Simulation summary

According to HSE, Ca3YSb3 (R3c, #161) has a calculated least direct gap of 1.13 eV.
According to r²SCAN, CsNb2O4 (Pmc21) has a formation energy of -2.56 eV/atom.
According to r²SCAN, NaHP2O6 (Cc) has a density of 2.31 g/cm³, an energy above competing phases of 33 meV/atom and a cohesive energy of 4.84 eV/atom.
According to r²SCAN, CsFe2Sb2 (Cmcm, #63) has a largest atomic moment of 3.08 μB, a magnetisation of 0.00 T, a size of the spin polarisation at Fermi level of 0.0 % and a lead of parallel spins over the best other order of -195 meV per magnetic atom.
According to r2SCAN, Reuss's bound at 300 K, BaCuCrS3 (Cmcm, #63) has a Reuss bulk modulus at 300 K by r2SCAN of 63.8 GPa.
At the r2SCAN+rVV10 level, LiFe2VS4 (P-42m) shows a density of 3.19 g/cm³, an energy above competing phases of 58 meV/atom and a cohesive energy of 4.49 eV/atom.
According to r2SCAN+U, CaMn(SeO3)2 (Pc, #7) has a largest atomic moment of 4.28 μB, a magnetisation of 0.00 T and a lead of parallel spins over the best other order of -8 meV per magnetic atom.
According to r2SCAN+rVV10, RbLiSb2O6 (P-1, #2) has a net magnetic moment of 0.00 μB/atom.
At the r²SCAN level, CaSiF6 (R-3, #148) (non-spin-polarized) shows a calculated least direct gap of 8.77 eV.
According to r2SCAN+rVV10, KAg2VS4 (Pma2) has an energy above competing phases of 35 meV/atom.
At the r2SCAN+rVV10 level, KNaPrTaO5 (P4/nmm, #129) shows a formation energy of -2.99 eV/atom.
At the GGA-PBE level, UMnB4 (Cmmm) shows a net magnetic moment of 0.00 μB/atom.